Computed values

[DFT-r2SCAN] O6 Te1 W1 (space group R3̄, #148): electric field gradient Vzz at W = -3.19 ×10²¹ V/m², EFG asymmetry parameter η at the W site = 0.00, electric field gradient Vzz at Te = -1.38 ×10²¹ V/m², EFG asymmetry parameter η at the Te site = 0.00, electric field gradient Vzz at O = 11.8 ×10²¹ V/m², EFG asymmetry parameter η at the O site = 0.04
[r2SCAN+U] CeAc(BO3)2 (space group C2/c): electric field gradient Vzz at Ac = 14.3 ×10²¹ V/m², EFG asymmetry parameter η at the Ac site = 0.50, electric field gradient Vzz at B = 2.67 ×10²¹ V/m², EFG asymmetry parameter η at the B site = 0.09, magnitude of CQ(B) = 2.62 MHz, highest B NQR frequency = 1.31 MHz
[DFT-r2SCAN] Ca1 Ga1 Ge1 Pd2 (space group P4/nmm, #129): electric field gradient Vzz at Ca = 0.75 ×10²¹ V/m², EFG asymmetry parameter η at the Ca site = 0.00, magnitude of CQ(Ca) = 0.739 MHz, highest Ca NQR frequency = 0.158 MHz, electric field gradient Vzz at Ga = -3.11 ×10²¹ V/m², EFG asymmetry parameter η at the Ga site = 0.00
[DFT-r2SCAN] Ca2 F8 Pb1 (space group C2/m, #12): electric field gradient Vzz at Ca = -1.95 ×10²¹ V/m², EFG asymmetry parameter η at the Ca site = 0.61, magnitude of CQ(Ca) = 1.92 MHz, highest Ca NQR frequency = 0.396 MHz, electric field gradient Vzz at Pb = -16.5 ×10²¹ V/m², EFG asymmetry parameter η at the Pb site = 0.12
[DFT-r2SCAN] Na2Hg(CO3)2 (space group R-3): electric field gradient Vzz at O = -12.5 ×10²¹ V/m², EFG asymmetry parameter η at the O site = 0.94, magnitude of CQ(O) = 7.76 MHz, highest O NQR frequency = 2.07 MHz
[DFT-r2SCAN] Al2 La5 Sn5 (space group C2/m, #12): electric field gradient Vzz at Al = -0.79 ×10²¹ V/m², EFG asymmetry parameter η at the Al site = 0.50, magnitude of CQ(Al) = 2.79 MHz, highest Al NQR frequency = 0.801 MHz
[DFT-r2SCAN] N1 W1 (space group Pnma, #62): electric field gradient Vzz at W = 3.95 ×10²¹ V/m², EFG asymmetry parameter η at the W site = 0.91, electric field gradient Vzz at N = 1.00 ×10²¹ V/m², EFG asymmetry parameter η at the N site = 0.32, magnitude of CQ(N) = 0.494 MHz, highest N NQR frequency = 0.410 MHz
[r2SCAN+rVV10] Al2 Pb1 Te4 (space group P4/nbm, #125): electric field gradient Vzz at Pb = 5.37 ×10²¹ V/m², EFG asymmetry parameter η at the Pb site = 0.00, electric field gradient Vzz at Te = -14.4 ×10²¹ V/m², EFG asymmetry parameter η at the Te site = 0.98
[r2SCAN+U] SrCaMnF6 (space group P312): electric field gradient Vzz at F = 4.38 ×10²¹ V/m², EFG asymmetry parameter η at the F site = 0.62
[DFT-r2SCAN] B2 Co2 N3 Zr3 (space group I4/mmm, #139): electric field gradient Vzz at Co = 4.62 ×10²¹ V/m², EFG asymmetry parameter η at the Co site = 0.00, magnitude of CQ(Co) = 46.9 MHz, highest Co NQR frequency = 10.1 MHz, electric field gradient Vzz at B = -0.28 ×10²¹ V/m², EFG asymmetry parameter η at the B site = 0.00
[DFT-r2SCAN] La2 Mg1 O6 Ti1 (space group P2₁/c, #14): electric field gradient Vzz at La = -11.2 ×10²¹ V/m², EFG asymmetry parameter η at the La site = 0.34, magnitude of CQ(La) = 55.7 MHz, highest La NQR frequency = 11.8 MHz, electric field gradient Vzz at Mg = -0.126 ×10²¹ V/m², EFG asymmetry parameter η at the Mg site = 0.85
[r2SCAN+U] SrBiCoRuO6 (space group Pc): electric field gradient Vzz at Ru = -1.02 ×10²¹ V/m², EFG asymmetry parameter η at the Ru site = 0.77, magnitude of CQ(Ru) = 11.4 MHz, highest Ru NQR frequency = 3.12 MHz